Q: What does MS-PBEl give for AgPdAuSn$_{4}$ in P2/m (remark: doubtful: it includes the strain energy of another functional's geometry)?
A: The formation energy from the elements is -0.27 eV/atom.

Q: What does r2SCAN+rVV10 give for Pd incorporated on the Ni sublattice (site 3 of 3) in Pt$_{6}$Ni$_{5}$P in Immm (10% Pd substitution)?
A: The near-Fermi-level density of states (DOS, window half-width ≈ 0.4 eV) is 0.817 states/eV per atom, the spin polarisation in the vicinity of the Fermi level is -55.48 %, the net spin magnetization integrated over the cell is 10.75 Bohr magnetons and the highest spin magnetic moment among all atomic sites is 1.094 Bohr magnetons.

Q: What does HSEsol give for the Mg$_{4}$NiAu$_{2}$ (10-10) surface in R-3m (3.9 Å thick film) (remark: doubtful: it includes the strain energy of another functional's geometry)?
A: The surface energy γ is 1.15 J/m2.

Task: estimate the PBEsol+D3 result for an atomically thin sheet of CuSe$_{2}$Cl in P2$_{1}$/c (2-layer stack).
Answer: ionization energy 5.55 eV

Q: What does r2SCAN give for the CdZn$_{2}$Te$_{3}$ (010) surface in Imm2 (6.6 Å thick film)?
A: The EA is 3.66 eV.

Q: What does BEEF-vdW give for Co$_{2}$Al$_{3}$Si in Fd-3m?
A: The formation energy from the elements is -0.49 eV/atom.

Q: What does LDA give for the V$_{2}$WFe (110) surface in Fm-3m (4.2 Å thick film)?
A: The near-Fermi-level density of states (DOS, window half-width ≈ 0.2 eV) is 1.302 states/eV per atom.

Task: estimate the r2SCAN result for neutral In on the Nb site in In$_{2}$TaNbN$_{4}$ in P-6m2 (32 atoms/cell).
Answer: average displacement of first-nearest-neighbor atoms away from the defect site 0.077 Å and maximum change in position of a host atom 0.078 Å